DFT results

K2ZnZrO4 (space group F-43m) (at 3 GPa) was studied in PET-MAD-S 1.6 (machine-learned potential), where its cell volume per atom equals 20.9 Å^3/atom. tetragonal Y2FeO4 (space group I4/mmm) (under 4 GPa) was studied in PBEsol, where its lattice parameter a equals 3.774 Å, its lattice parameter c equals 11.63 Å, its theoretical density equals 5.968 g cm⁻³, its average distance from each atom to its closest neighbor equals 2.064 Å and its mean Fe-site bond distance (CN = 4) equals 1.887 Å.